First-principles data

1. gas-phase dissociative ionization e⁻ + SiF3(OPh) → SiF3⁺ + OPh + 2 e⁻: PBE0-D3(BJ)//ωB97X-D3(BJ) (remark: not checked against measurements) Eth (thermochemical, 0 K) 13.57 eV
2. CH3CH2CH2CH2* ⟶ CH3CH2CH2CH* + H* dissociation on the mixed Ru/Si-terminated (110) facet of RuSi (CsCl type): harmonic transition-state theory on r2SCAN+rVV10//rev-vdW-DF2 (remark: the same calculation in rev-vdW-DF2 missed its lab check on barriers) decadic logarithm of the forward rate coefficient in s⁻¹ at 200 °C 6.1, decadic logarithm of the forward rate coefficient in s⁻¹ at 300 °C 7.3, decadic logarithm of the forward rate coefficient in s⁻¹ at 400 °C 8.1, log10 of the reverse rate constant in s⁻¹ at 300 °C, per site at unit coverages 9.8
3. one Re atom on free-standing monolayer h-BN with a six-atom hole (one ring) whose 6 rim atoms each carry one H: HSE06+rVV10 on r2SCAN+rVV10 geometries (remark: the same calculation in r2SCAN+rVV10 missed its lab check; a second code binds it more weakly; a lower state that displaces an atom of the sheet isn't counted) Eb at the lowest-energy site, relative to the free atom (positive = bound) 0.14 eV
4. a-SiO2 with an OH site density of 4.1 sites/nm², reaction O-H* + MoO2Cl2 → O-MoO2Cl* + HCl at a full inhibitor layer of butylphosphonic acid (bound by BuPO3H2 + OH* → PC4H10O3* + H2O; 3.4 per nm²), less one molecule per cell,, cell footprint 1.45 nm², gas pressure set to 10 Pa: transition-state theory on optB88-vdW//r2SCAN+rVV10 (remark: not checked against measurements; an unconfirmed saddle; one patch of a glass that a learned potential made; the separated products may be too high; the slab has a lower form; with estimated vibrations) log10(net TOF / s⁻¹) at 250 °C, without competing reactions 0.8, log10(net TOF / s⁻¹) at 400 °C, without competing reactions 0.6, log10(net TOF / s⁻¹) at 550 °C, without competing reactions 0.5
5. amorphous Ga-Zn oxide (Ga:Zn = 1:2), 48 Zn atoms, defect-free, quenched sample 2: DFT (r2SCAN) (remark: not checked against measurements; a learned potential made the glass) mean initial-state Zn 1s BE shift of the 43 atoms with 4 O nearest neighbors (vs. the overall Zn mean) 0.02 eV, mean initial-state Zn 1s BE shift of the 5 atoms with 5 O nearest neighbors (vs. the overall Zn mean) -0.14 eV
6. Si(100)-(2×1), with one Cl on each dimer atom, Al atom (in C4H10AlO; bonded to O and C, and to Cl of the surface) of reacted AlMe2(OiPr) (split into C4H10AlClO (with Cl from the slab, with no bond to the surface) and CH3 (on Si)), coverage 0.85 per nm²: r2SCAN ΔSCF on r2SCAN+rVV10 geometries (remark: its lab check passed, but had no case like this; its calibration, in a metal, may not carry over; other products may be lower) binding energy Eb of the aluminum 2p3/2 level with respect to the vacuum level of the surface without adsorbates (calibrated to one measured line) 79.58 eV
7. MeSH adsorbed on amorphous Si2N2O with 1.7 NH2, 3.4 OH and 3.4 NH per nm², coverage 0.85 per nm², intact: HSE06-D3//r2SCAN+rVV10 (remark: not checked against measurements; one small patch, and a learned potential made the glass; the surface is metastable, as it has a lower form) adsorption energy, negative when adsorption is favourable -0.60 eV
8. gaseous SnF3Cl, name: chlorotrifluorotin: ωB97M-V//ωB97X-D3(BJ) energy change of the cation on relaxation from the neutral geometry -0.79 eV, ΔE_relax (anion, neutral geometry → anion geometry) -1.13 eV
9. bare (0001) surface of α-Al2O3, surface Al atom (bonded to 3 O, and to N of the adsorbate; 0.3 Å above the adsorbate-free surface's top heavy atom; one of 2 alike) beside intact adsorbed SiMe2(NMe2)2, at a coverage of 0.73/nm²: PBEsol ΔSCF on r2SCAN+rVV10 geometries (remark: its lab check passed, but had no case like this; at best metastable, as a reacted form is lower) Al 2p3/2 chemical shift referenced to the substrate's own Al 2p3/2 line -0.29 eV
10. single Cu adatom on one layer of pseudomorphic Au on Ru(0001): r2SCAN+rVV10 (remark: not checked against measurements; the added element's arrangement is assumed) Ed (hopping, easiest direction) 0.093 eV
11. Ir in Fm-3m, #225, Ta_Ir at the (111) intrinsic stacking fault: DFT (r2SCAN) tantalum Bader net charge at the nearest site to the fault plane 1.76 e, nearest-neighbour distance of Ta at the site closest to the fault plane 2.71 angstrom, tantalum Bader net charge away from the fault (bulk-like site) 1.76 e, Ta nearest-neighbour distance far from the fault plane 2.712 angstrom, relaxation volume far from the fault 2.8 Å3
12. bilayer of α-In2Se3 (fourfold side down) on α-In2Se3 (fourfold side up) midway between AcBbA BcCaB and AcBbA CaAbC stacking, out-of-plane pressure of 4 GPa, stacking labeled bottom to top, anions in uppercase: r2SCAN+rVV10 (remark: not checked against measurements; a layer's own planes slip at some shifts, so it may keep its form only by symmetry) energy (enthalpy) relative to AcBbA BcCaB stacking 64.50 meV per unit cell, interlayer spacing d (between the facing atomic planes) 2.788 angstrom
13. rock-salt MgO, complex formed by a H interstitial and a H interstitial, charge 0, atom: Mg with 6 O at 1.92 to 2.14 Å, 2.6 Å from the defect: HSE06 ΔSCF on r2SCAN geometries (remark: such values missed their lab check, which had only other elements; the frozen core may make Mg's shifts 10 to 20% too large) Mg 2p XPS chemical shift relative to the defect-free host -0.24 eV
14. aqueous cleavage of the Hf-O bond of Hf(OH)3-OZr(OH)3 (a cluster model of doped or mixed HfO2) by HF with H3O⁺, extra explicit H2O: 3, etchant: 1 mol/L, preassociated, pathway: metal binds incoming ligand first: PBE0-D3(BJ)/SMD//B3LYP-D4 (remark: this method missed its lab check; includes the metal's uptake of water; the metal may hold too few waters; forms with a further bridge, which can be much lower, were left out) ΔGPC relative to isolated reactants (T = 25 °C) -143.3 kJ mol⁻¹
15. elementary step SiClI2* → SiClI* + I* on Si-terminated MoSi2(10-11) (hexagonal phase): rev-vdW-DF2 (remark: this method missed its lab check; the surface itself rearranges) forward activation barrier from the adsorbed reactant 0.08 eV
16. gaseous CHF2Cl, name: chlorodifluoromethane: binary-encounter-Bethe (BEB) theory on Hartree-Fock orbitals with an ωB97M-V threshold (remark: not checked against measurements) energy of the electron-impact ionisation cross-section maximum 96 eV